According to DD-PBE0 on HSE06 geometries, a pair made of a N vacancy and B at the Si position (V_N–B_Si) in beta-silicon nitride (charge +1, spin 1/2, on the N site with 3 Si at a mean 1.73 Å, about Cs symmetry, nucleus: N with 3 Si at 1.70 to 1.76 Å, 1.7 Å from the atom with the most spin) (remark: this charge is never the stable one) has an isotropic hyperfine parameter A_iso of ¹⁴N of 12.6 MHz, a ¹⁴N dipolar HFCC A_dip (A∥ = A_iso + 2A_dip) of 1.81 MHz, a quadrupolar coupling constant C_Q for nitrogen-14 of -2.28 MHz and a net unpaired spin inside the atomic Voronoi polyhedron of 0.035 electrons.